First-principles data

GeO4V [I4_1md, #109]
functional: r2SCAN+U (on a learned potential's structures, which DFT didn't relax again where its forces were small, with any size correction from that potential's own relaxations)
activation barrier for interstitial hydrogen migration in three dimensions: 1.36 eV

F5InMg [C2/c, #15]
functional: r2SCAN
formation energy per atom: -3.23 eV per atom

Al31As31PoZn(111) [Cm, #8]
functional: r2SCAN
remark: may be polar
surface energy γ: 0.83 J m-2

N32ScZr23 [Pm, #6]
functional: r2SCAN
formation energy per atom: -1.78 eV per atom